formula, space group, system, method, remark, result
orthorhombic Rb3Mg2ZnAs3(001) surface, Cmcm, -, r²SCAN+rVV10, -, electron affinity χ from a semilocal functional 0.33 eV; IE (semilocal DFT) 1.43 eV
InGaN2, P-4m2, -, DFT-r2SCAN, -, density ρ 6.59 g/cc; energy of cohesion 4.00 eV atom⁻¹
monoclinic LiAlSi2N4, Pc, -, "a calculation of effective masses (r²SCAN on HSE06's structure, without spin-orbit coupling)", -, "absolute CBM offset between spin channels 0.00 eV; energy of the next band above the CBM at the same k-point, relative to the CBM 0.84 eV; smallest separation ΔE_min to the next band for near-edge hole states 0.03 eV; hole effective mass in the lightest direction 0.87 m_0; hole effective mass in the heaviest direction 3.05 m_0; energy separation between the VBM and the opposite-spin valence band edge 0.00 eV"
orthorhombic Cu2HgTeI2, Cmc21, -, r²SCAN+rVV10, -, volume 30 Å³ per atom
LiNbO3-type ZnSnO3, R3c, (11-20) surface, DFT-r2SCAN, -, specific surface energy 1.6 J m-2
trigonal Li4Mg2SiTe2, P-3m1, "neutral Te vacancy (V_Te), μ_Te at the Te-rich limit", DFT-r2SCAN, -, defect formation enthalpy ΔH_f 4.2 eV
MgRhSb, F-43m, -, r²SCAN+rVV10, -, enthalpy of formation -0.6 eV atom⁻¹
CsRbPbS3, P-1, (1-20) surface, DFT-r2SCAN, -, specific surface energy 0.1 J m-2
trigonal LaGeAsO6(11-22) surface, P312, -, DFT-r2SCAN, -, specific surface energy 1.1 J m-2
orthorhombic Cs2CdZnSc2Se3S3, Amm2, -, DFT-r2SCAN, -, enthalpy of formation -1.6 eV atom⁻¹
orthorhombic BaHfSe2S, Pnma, -, r²SCAN+rVV10, -, magnetic moment 0.0 Bohr magnetons per atom
tetragonal La2ZnSiN4(103) surface, I-4, -, DFT-r2SCAN, -, specific surface energy 1.1 J m-2
orthorhombic KSiON, P212121, -, DFT-r2SCAN, no self-trapped carrier was found, self-trapping energy for holes 0.00 eV
orthorhombic CsNbTeO6, Ima2, -, DFT-r2SCAN, -, density ρ 5.39 g/cc; decomposition energy ΔE_d (compound minus competing phases) -75 meV/atom; energy of cohesion 5.02 eV atom⁻¹
monoclinic Ni16Ge15Te, Pm, -, DFT-r2SCAN, -, enthalpy of formation -0.2 eV atom⁻¹
monoclinic TaV4S8, Cm, -, DFT-r2SCAN, -, modulus of rigidity 43 GPa; elastic modulus 99 GPa
triclinic Na2Ag2GaAl3O8, P1, -, DFT-HSE06, -, computed band gap 3.1 eV
Mg3CdSc8Se16, P-4m2, -, r²SCAN+rVV10, -, E_b (hydrogenic donor) 31.1 meV; donor Bohr radius 15.8 Å; static relative permittivity ε_r screening a point charge 14.6
orthorhombic Ba2GeSiN4, Cmc21, -, DFT-r2SCAN, -, magnetic moment 0.0 Bohr magnetons per atom
orthorhombic Ta4Pd8C, Cmmm, -, DFT-r2SCAN, -, volume 15 Å³ per atom
orthorhombic Mg7Pt23Au4, Cmmm, temperature: 1200, PET-MAD, -, "spread in axial thermal expansivity (largest minus smallest) from 300 to 1200 K, by molecular dynamics with a foundation-model potential 4.3 ×10⁻⁶ K⁻¹"
trigonal LiAg3F2, P-3m1, -, DFT-r2SCAN, -, volume 13 Å³ per atom
triclinic NaCa7W8O31F, P1, -, r²SCANh, -, enthalpy of formation -2.8 eV atom⁻¹
orthorhombic YSc2Rh(100) surface, Pnma, -, DFT-r2SCAN, "on (100), O next to Sc and Y, H to Rh, Sc and Y", r2SCAN dissociative adsorption energy of H2O (adjacent fragments) -2.97 eV